Simulation summary

compound  space group  theory  V/N [A^3/atom]
monoclinic Ti₉Al₄Ga₂  Cm, no. 8  PET-OMat-S (machine-learned potential)  16.4
triclinic Zr₂Ti₂Nb₂Ni₉  P1, no. 1  MACE-MPA-0 (machine-learned potential)  13.9
orthorhombic TaW₂Mo  Imm2, no. 44  DFT (r2SCAN)  16.3
CsNaCd2Sb2  P-3m1  r2SCAN+D3(BJ)-ATM  32.1